Simulation summary

supported Ru_4 cluster on bare TiC(100), without surface reaction | DFT (PBEsol) (remark: the same calculation in r2SCAN+rVV10 missed its lab check; a much lower form may have been missed; its magnetic state differs between methods) | energy of the heaped or upright form less the flat-lying form: 2.91 eV
a 3-atom Mn cluster on graphene, lowest form found, unreacted with the surface | r2SCAN+rVV10 (remark: this method missed its lab check) | E$_b$ = [n E$_{adatom}$/slab − E$_{cluster}$/slab − (n − 1) E$_{slab}$]/n: 0.75 eV | energy to remove one atom from the cluster as an isolated adatom: 1.49 eV | average energy per atom needed to remove all atoms of the cluster from the surface to vacuum as free atoms: 1.16 eV
α-GaN, nitrogen-site fluorine (F$_{N}$), charge +2, atom: Ga with 3 N at 1.88 to 1.89 Å and 1 F at 2.20 Å, 2.2 Å from the defect | r2SCAN ΔSCF (remark: such values missed their lab check, which had only other elements) | ΔBE(Ga 2p) vs. defect-free bulk: 1.60 eV | initial-state term of ΔE$_B$(Ga 2p) (defective minus perfect crystal): 1.55 eV | final-state relaxation contribution to the Ga 2p BE shift from the perfect-lattice value: 0.05 eV
bare amorphous Al2O3, reaction O-[C4H12NSi]* + MoO2Cl2 → O-MoOCl2(O[C4H12NSi])* at a full inhibitor layer of (dimethylamino)trimethylsilane (bound by SiMe3(NMe2) → SiC4H12N* + CH3*; 0.9 per nm²), 1.11 nm² cell | rev-vdW-DF2//r2SCAN+rVV10 (remark: not checked against measurements; one patch of a glass that a learned potential made) | ΔE$_r$ for forming the adsorbed products from the non-interacting reactants: -0.66 eV